Al$_{3}$Pt$_{2}$ (P$\bar{3}$m1), [0001] axis strained uniaxially by +2.4%
functional: r2SCAN
lowest optical phonon at the zone centre (negative if imaginary): 109.7 cm⁻¹